DFT results

Q: What does RPBE ΔSCF on r2SCAN+rVV10 geometries give for a surface Mo atom (bonded to 2 O and 10 Mo, and to N of the adsorbate; 0.9 Å below the adsorbate-free surface's top heavy atom) beside intact adsorbed NMe3 on Mo(110), with half a layer of O in threefold hollows (2×1) (coverage 0.89 per nm²) (remark: its lab check passed, but had no case like this)?
A: The Fermi-referenced Mo 3d5/2 XPS binding energy calibrated to a single measured peak is 228.34 eV and the ΔBE(Mo 3d5/2) vs. the substrate peak is 0.45 eV.